{"compound": "tetragonal RuFe2AlC", "space_group": "P4/mmm", "system": "↑↑↓ spin order", "method": "LDA", "remark": "doubtful", "energy relative to the FM-initialized state [meV per Fe atom]": 3.678}
{"compound": "monoclinic Ta3W6Mo2", "space_group": "C2/m", "method": "r2SCAN", "density of states within about 0.4 eV of the Fermi energy [states/eV per atom]": 0.417}
{"compound": "V5Al4", "space_group": "I4/mmm", "method": "MACE-MPA-0 (machine-learned potential)", "formation energy from the elements [eV atom⁻¹]": -0.15}
{"compound": "tetragonal Cr5B3", "space_group": "I4/mcm", "system": "(001) biaxial strain, ε = +0.75%", "method": "LDA", "density of states within about 0.4 eV of the Fermi energy [states/eV per atom]": 0.826}
{"compound": "rutile molybdenum(IV) oxide", "space_group": "P42/mnm", "method": "HLE17", "remark": "doubtful: the cells may differ in a second way, such as a distortion that only some of them made, so their differences needn't come from the stated change", "density of states within about 0.2 eV of the Fermi energy [states/eV per atom]": 0.185, "spin polarization ratio near the Fermi energy [%]": 100, "maximum atom-resolved spin moment [μB]": 1.987}
{"compound": "NiAgPd2Sn2", "space_group": "P3m1", "method": "RPA@r2SCAN", "remark": "doubtful: it includes the strain energy of another functional's geometry", "formation energy from the elements [eV atom⁻¹]": -0.36}
{"compound": "InBiSb2O8", "space_group": "I-4", "method": "HSE06", "formation energy from the elements [eV atom⁻¹]": -1.32}
{"compound": "triclinic Mg2ZnCdO4", "space_group": "P-1", "method": "PBEsol", "strong-absorption onset (α = 10 μm⁻¹) [eV]": 3.228, "reflectance R at λ = 589 nm [%]": 15.01, "n at 589 nm": 2.265, "589 nm extinction coefficient": 0.006, "n at 193 nm": 1.994, "193 nm extinction coefficient": 0.799}
{"compound": "Tl2MnSiS4", "space_group": "I-42m", "method": "r2SCAN", "cell volume per atom [Å^3/atom]": 24.0}
{"compound": "YSc3Pd8Cu4", "space_group": "Immm", "system": "+1.5% uniaxial strain along [001]", "method": "r2SCAN", "first-shell Cu bond distance (max.) [Å]": 3.007, "avg. transverse strain εT [%]": -0.498}
{"compound": "hexagonal InTe2", "space_group": "P63/mmc", "method": "PET-OMAD-S (machine-learned potential)", "remark": "doubtful: it includes the strain energy of another functional's geometry", "relative energy E_rel (reference: Cmcm structure) [meV per atom]": 123.3}
{"compound": "monoclinic Ga2Al2NP3", "space_group": "Cm", "system": "(100) biaxial strain, ε = +2%", "method": "TPSS", "calculated minimum vertical band gap [eV]": 0.587}
{"compound": "trigonal Nb2W3Mo4", "space_group": "P-3m1", "method": "r2SCAN", "formation energy from the elements [eV atom⁻¹]": -0.10}
{"compound": "orthorhombic Sc4Sn3Ge", "space_group": "Pmm2", "system": "lattice fixed to that of Sc4Ga3Ge", "method": "PBEsol", "density of states within about 0.2 eV of the Fermi energy [states/eV per atom]": 0.503}
{"compound": "trigonal Hg2ZnTe3", "space_group": "P-3m1", "method": "PBEsol+D3(BJ)", "density of states within about 0.2 eV of the Fermi energy [states/eV per atom]": 0.467}
{"compound": "cubic Mg2Sc6O", "space_group": "Fm-3m", "method": "MACE-MPA-0 (machine-learned potential)", "lowest zone-center optical phonon frequency (negative if imaginary) [1/cm]": 73.74}